With Quantum ESPRESSO (PBE), we obtain for GeSi3C4 (4H polytype, thickness 10 µm, dopant density 1E+16 cm-3) a breakdown voltage of 1060 V and a holes' ionisation threshold of 3.29 eV.
With our DFT code (PBEsol), we obtain for SiO2: α-quartz with 1 C and 3 N added, and 2 O removed, structure ca518f an energy from the start of -4.94 eV.
With r²SCAN, we obtain for gadolinium oxybromide [P-6m2, hexagonal] a net moment of 0.00 μB/atom.
Calculations on Sr2AgO2Cl [R-3m, rhombohedral] with r²SCAN yield a depth of the self-trapped hole's level of 1.03 eV and a hole self-trapping energy of 0.42 eV.
Calculations on the Co3 film on ruthenium with a capping layer of Cu2 with GGA-PBEsol yield a strain energy of magnet and cap of 2.04 J/m².
With r²SCAN, we obtain for Cu3Te2 [P4/nmm] an energy of formation of -0.04 eV/atom.
With HSE, we obtain for KCdP [P63/mmc] a calculated least direct gap of 1.03 eV.
With r2SCAN+D4, we obtain for β-hafnium nitride bromide [R-3m, rhombohedral] a density of 8.12 g/cm³ and an energy above competing phases of -153 meV/atom.
With r2SCAN+rVV10, we obtain for Th2H(NH2)N2 [Cm, monoclinic] a volume of 12.4 Å³/atom.
Calculations on K2Sn2S5 [C2/c, monoclinic] with HSE06+D3 yield a calculated least direct gap of 2.74 eV, a density of 3.49 g/cm³ and an energy above competing phases of -21 meV/atom. Experiment gives it a density of 3.33 g/cm³ (monoclinic, calculated from the measured cell, X-ray).
With r²SCAN, we obtain for ordered Ga0.5Al0.5F3 [R-3, rhombohedral] a net moment of 0.00 μB/atom.
Calculations on LaYCoRu3 [P-3m1, trigonal] (without spin polarization) with GGA-PBE yield a volume of 17.9 Å³/atom.
With RPBE, we obtain for the (10-11) surface of ScCu3ZnIn [R3m] an adsorption energy of H by RPBE of -0.31 eV, an adsorption energy of CH3 by RPBE of 1.19 eV and an adsorption energy of H less that of CH3 by RPBE of -1.50 eV.
Calculations on Si: silicon with 2 C and 1 O added, and 1 Si removed, structure e55f40 with our DFT code (PBEsol) yield an energy from the start of -0.65 eV.
With RPBE, we obtain for the (010) surface of SmPdAu2 [Pmn21] an adsorption energy of C by RPBE of 4.28 eV, an adsorption energy of CH3 by RPBE of 1.28 eV and an adsorption energy of C less that of CH3 by RPBE of 3.00 eV.
With r2SCAN+rVV10, we obtain for ilmenite-type CuVO3 [R-3, rhombohedral] a calculated least direct gap of 0.74 eV.
With HSE06, with the vacuum from r2SCAN+rVV10, we obtain for the LiNbO3-type magnesium metastannate (11-20) surface (against: InP) an ionisation energy by HSE06 of 9.06 eV and an electron affinity by HSE06 of 4.85 eV.
Calculations on thorium nitride iodide [R-3m, rhombohedral] with HSE06+D3 yield a calculated band gap of 2.74 eV.
Calculations on CaMnCuP2 [P3m1, trigonal] with r2SCAN+rVV10 yield a largest atomic moment of 3.45 μB, a magnetisation of 0.00 T, a size of the spin polarisation at Fermi level of 0.0 % and a lead of parallel spins over the best other order of -55 meV per magnetic atom.
Calculations on Au(100)|MgO|MnO|MnO at −1.5% strain with our DFT code (r2SCAN) yield a work function of 3.74 eV, an ordering energy of -13.8 meV, a film's stress of -1.89 N/m and a work of separation of 1.93 J/m².
Calculations on CuAu-type copper gallium sulfide (without spin polarization) with r²SCAN yield a density of 4.42 g/cm³ and a cohesive energy of 3.86 eV/atom. Experiment gives CuGaS2 (chalcopyrite, I-42d) a density of 4.35 g/cm³.
With HSE, we obtain for CaGeCl4 [C2] a calculated least direct gap of 4.42 eV.
Calculations on the (0001) surface of ZrNiCuAs2 [P3m1] with learned potential, on a structure that it relaxed and DFT didn't yield an adsorption energy of H by a learned potential, which relaxed the structure of -0.04 eV, an adsorption energy of CH3 by a learned potential, which relaxed the structure of 0.32 eV and an adsorption energy of H less that of CH3 by a learned potential, which relaxed the structure of -0.36 eV.
Calculations on AlN: AlN with 1 Ge added, and 1 Al and 2 N removed, in charge state −1, structure 6c3cfd with our DFT code (PBEsol) yield an energy from the start of -1.67 eV.